Simulation summary

At the GGA-PBEsol level, TaNbTi2C3 (R3m) (lattice parameters set to TaNbW2C3 values) shows a N(E) within ~0.2 eV of EF of 0.478 states/eV per atom.

According to GGA-PBEsol, ReRh2 (Cmcm) has a N(E) within ~0.2 eV of EF of 0.629 states/eV per atom, a Voigt–Reuss–Hill shear modulus of 175.8 GPa, a Young's modulus (Voigt–Reuss–Hill average) of 450.7 GPa, a ν_VRH of 0.282, a speed of sound (longitudinal, polycrystalline) of 6.046 km s⁻¹ and an aggregate shear-wave velocity VS of 3.333 km s⁻¹.